{"compound": "Rb2Al2Se3S", "space_group": "No. 2", "method": "r²SCAN+rVV10", "calculated band gap [eV]": 3.35}
{"compound": "Ba2AuP", "space_group": "P21/m", "method": "r2SCAN", "calculated band gap [eV]": 0.67}
{"compound": "NaCo2Se2", "space_group": "No. 164", "method": "r2SCAN", "calculated band gap [eV]": 0.00}
{"compound": "platinum tetrabromide", "space_group": "No. 14", "method": "HSE06", "calculated band gap [eV]": 1.97}
{"compound": "LiCrVF6", "space_group": "No. 149", "method": "r²SCAN+U", "calculated band gap [eV]": 1.53}
{"compound": "BiCmBr6", "space_group": "No. 146", "method": "HSE06+D3", "calculated band gap [eV]": 4.37}
{"compound": "CdAu2F8", "space_group": "I4/m", "method": "DD-r²SCANH with spin-orbit coupling", "calculated band gap [eV]": 5.07}
{"compound": "SrPbHf2O6", "space_group": "No. 146", "method": "HSE06", "calculated band gap [eV]": 4.43}